{"compound": "Cr2Ru3Rh3Hg4", "space_group": "Pmmm", "method": "PBEsol", "heat of formation [eV atom⁻¹]": 0.25}
{"compound": "trigonal MgHg₂SSe₂", "space_group": "P3m1, No. 156", "method": "PBEsol+D3(BJ)", "remark": "doubtful: it includes the strain energy of another functional's geometry", "heat of formation [eV atom⁻¹]": -0.52}
{"compound": "orthorhombic TaMnNi₅Rh", "space_group": "Pmmm, No. 47", "system": "-0.8% uniaxial strain along [010]", "method": "MS1", "magnetic moment per atom [μ_B/atom]": 0.71}
{"compound": "tetragonal LiY₂Cu₂", "space_group": "P4/mbm, No. 127", "system": "at 4 GPa", "method": "PBEsol", "remark": "doubtful", "density of states within about 0.2 eV of the Fermi energy [states/eV per atom]": 0.763}
{"compound": "Ba2Pd4AuBi3", "space_group": "P-4m2", "method": "r²SCAN", "density of states within about 0.2 eV of the Fermi energy [states/eV per atom]": 0.470}
{"compound": "orthorhombic BaPdS₂", "space_group": "Cmcm, No. 63", "system": "-2% biaxial strain in the (001) plane", "method": "PBE0", "theoretical minimum vertical band gap [eV]": 2.331}
{"compound": "β-Ta₂N", "system": "+1.5% biaxial strain in the (0001) plane", "method": "r²SCAN", "unit-cell parameter a [Å]": 5.369, "c lattice constant [Å]": 4.874, "volumetric mass density [g/cc]": 15.39, "average nearest-neighbour interatomic distance [Å]": 2.159, "shortest bond length from N to its first coordination sphere [Å]": 2.154, "distance from N to its farthest first-shell neighbor [Å]": 2.175, "lab value": "unstrained Ta2N (phase not stated): density = 15.42 g/cm³ (300 K); unstrained Ta2N (trigonal, P-31m): a = 5.255, c = 4.919 Å"}
{"compound": "rhombohedral PdCo₃GeSi₃", "space_group": "R3, No. 146", "method": "PET-OMat-S (machine-learned potential)", "remark": "without LO-TO splitting", "top zone-centre optical mode [1/cm]": 381}
{"compound": "Ta2Al3Ti2", "space_group": "R-3m", "method": "HSE06", "C33 [GPa]": 274.7, "C44 [GPa]": 46.34, "ν (Hill average)": 0.396, "longitudinal acoustic velocity (polycrystalline average) [km s⁻¹]": 4.806, "transverse sound velocity v_t of the polycrystalline aggregate [km s⁻¹]": 1.994, "θ_D^el [K]": 264.2}
{"compound": "tetragonal AlSr₂NbO₆", "space_group": "I4/mmm, No. 139", "system": "P4/mmm order with 100% unlike pairs", "method": "SevenNet-l3i5 (machine-learned potential)", "energy difference ΔE with respect to the P4/mmm arrangement having 33% dissimilar-atom pairs [meV/atom]": -58.12}
{"compound": "tetragonal Ta₃Al₄", "space_group": "I4/mmm, No. 139", "method": "PBEsol", "density of states within about 0.2 eV of the Fermi energy [states/eV per atom]": 0.727}
{"compound": "tetragonal Ni₂Al₃", "space_group": "I4/mmm, No. 139", "method": "PBEsol", "density of states within about 0.2 eV of the Fermi energy [states/eV per atom]": 0.268}